Simulation summary

formula  symmetry  theory  result
Na2Au  #140  DFT (r2SCAN)  Au quadrupolar coupling constant CQ (absolute value) 405 MHz; highest-frequency Au NQR line 203 MHz
RbCeAuSe3  #63  r2SCAN+rVV10  Au quadrupolar coupling constant CQ (absolute value) 127 MHz; highest-frequency Au NQR line 63.6 MHz
Sc2Pd9Au  #123  DFT (r2SCAN)  Au quadrupolar coupling constant CQ (absolute value) 21.1 MHz; highest-frequency Au NQR line 10.5 MHz
NiPd3Au4  #139  DFT (r2SCAN)  Au quadrupolar coupling constant CQ (absolute value) 57.4 MHz; highest-frequency Au NQR line 30.7 MHz
Sc3Mg3Pt2Au  #189  DFT (r2SCAN)  Au quadrupolar coupling constant CQ (absolute value) 181 MHz; highest-frequency Au NQR line 90.7 MHz
BaAuIn2  #63  DFT (r2SCAN)  Au quadrupolar coupling constant CQ (absolute value) 125 MHz; highest-frequency Au NQR line 67.1 MHz
Cs2Au2ThSe4  C2/m  r2SCAN+rVV10  Au quadrupolar coupling constant CQ (absolute value) 421 MHz; highest-frequency Au NQR line 212 MHz
Y6Ni2S  #14  DFT (r2SCAN)  S quadrupolar coupling constant CQ (absolute value) 1.82 MHz; highest-frequency S NQR line 0.913 MHz